Simulation summary

AuAlZn in P4/mmm, 4 + 4 superlattice
functional: r²SCAN
volume per atom: 18.1 Å3/atom